Calculated properties

crystal	symmetry	case	functional	E_surf [J/m2]
Cu3NiMg2(01-12) slab	R-3m	terminated by a half-occupied layer of Cu, with Mg beneath	r2SCAN meta-GGA	1.6